Task: estimate the PBE+U result for KNa2MnO3 in Pnma.
Answer: total magnetic moment per atom 0.57 μ_B/atom

Task: estimate the r2SCAN result for EuSrTi2O6 in I-42m, No. 121.
Answer: total magnetic moment per atom 0.69 μ_B/atom

Q: What does SCAN give for tetragonal BiFeO3 (+3% [100] uniaxial strain)?
A: The total magnetic moment per atom is 0.00 μ_B/atom.
Experimentally, BiFeO3 (perovskite) has a saturation moment per atom of 0.01 μB (in a saturating field, 5 K, weak ferromagnetism of canted antiferromagnet, epitaxial film, SQUID magnetometry).

Q: What does AM05 give for Pt3Ni in P4/mmm, No. 123 (+0.8% [001] uniaxial strain)?
A: The total magnetic moment per atom is 0.38 μ_B/atom.

Task: estimate the r2SCAN+rVV10 result for ordered CrAl0.5In0.5Se3 in Cm, No. 8 (AFM, alternating (001) planes).
Answer: total magnetic moment per atom 0.00 μ_B/atom

Q: What does HSE06 give for GdKSe2 in R-3m, No. 166?
A: The total magnetic moment per atom is 1.75 μ_B/atom.

Q: What does PBEsol give for La2NiSnO6 in P4/mmm, No. 123 (under 4.5 GPa pressure)?
A: The total magnetic moment per atom is 0.05 μ_B/atom.

Task: estimate the r2SCAN result for FeCo3Al2 in P4/mmm (-0.5% uniaxial strain along [001]) (remark: doubtful).
Answer: total magnetic moment per atom 0.23 μ_B/atom

Q: What does r2SCAN+D3(BJ) give for ordered VPtS3Te0.5Se0.5 in P1, No. 1?
A: The total magnetic moment per atom is 0.17 μ_B/atom.

Task: estimate the HSE06 result for CaMnPH in P63mc, No. 186 (in the CaCdPH lattice).
Answer: total magnetic moment per atom 1.25 μ_B/atom

Q: What does PBEsol give for MoRuCoAl in Pmmm, No. 47 (in the TaRuCoAl lattice)?
A: The total magnetic moment per atom is 0.41 μ_B/atom.

Q: What does HSE06 give for HfZrTiVS8 in P2/m, No. 10 (in the HfZrTiSnS8 lattice)?
A: The total magnetic moment per atom is 0.08 μ_B/atom.

Task: estimate the HSE06 result for Sr3LaRuZnO8 in Amm2, No. 38.
Answer: total magnetic moment per atom 0.21 μ_B/atom

Task: estimate the PBEsol result for V5Ge3 in P63/mcm, No. 193 (-1% [1-100] uniaxial strain).
Answer: total magnetic moment per atom 0.11 μ_B/atom

Task: estimate the PBEsol result for MgMnSi in P4/nmm, No. 129 (+1.2% [001] uniaxial strain).
Answer: total magnetic moment per atom 0.57 μ_B/atom

Q: What does r2SCAN give for Ti3MoRu3Co in P4mm, No. 99 (+2% isotropic strain within the (100) plane)?
A: The total magnetic moment per atom is 0.25 μ_B/atom.